Calculated properties

Calculations on TiMoS4 [P-6m2, no. 187] with DFT-LDA (remark: doubtful: it includes the strain energy of another functional's geometry) yield a heat of formation of -1.19 eV atom⁻¹.
With SevenNet-0 (machine-learned potential), we obtain for Nb4O5S5 [P-1, no. 2] a heat of formation of -1.49 eV atom⁻¹.
Calculations on Cd5BeSe6 [P-3m1, no. 164] with PET-OMAD-S (machine-learned potential) yield a heat of formation of -0.41 eV atom⁻¹.
Calculations on Pd2Ge [Pnma] with r2SCAN meta-GGA (remark: doubtful: it includes the strain energy of another functional's geometry) yield a heat of formation of -0.51 eV atom⁻¹.
With DFT (PBE), we obtain for YSc2InN4 [R3m, no. 160] a heat of formation of -1.25 eV atom⁻¹.
With DFT-LDA, we obtain for YCo3B2 [P6/mmm, no. 191] (remark: doubtful: it includes the strain energy of another functional's geometry) a heat of formation of -0.58 eV atom⁻¹.
With r2SCAN+rVV10, we obtain for ordered Mg0.5Hg0.5I2 [P-4m2, no. 115] a heat of formation of -1.01 eV atom⁻¹.
With PBEsol+D3, we obtain for AgCu2Sn [P4/mmm] (remark: doubtful: it includes the strain energy of another functional's geometry) a heat of formation of 0.03 eV atom⁻¹.
With MS2, we obtain for Zr2RuN3 [P-3m1] (remark: doubtful: it includes the strain energy of another functional's geometry) a heat of formation of -1.17 eV atom⁻¹.
With r2SCAN meta-GGA, we obtain for Ga4AlAsPSb3 [Cm, no. 8] a heat of formation of -0.32 eV atom⁻¹.
Calculations on MnFeCo3Ni3 [P4mm, no. 99] with r2SCAN meta-GGA (remark: doubtful: it includes the strain energy of another functional's geometry) yield a heat of formation of -0.06 eV atom⁻¹.
Calculations on ordered In2S1.5Te1.5 [C2/m, no. 12] with optB88-vdW yield a heat of formation of -0.47 eV atom⁻¹.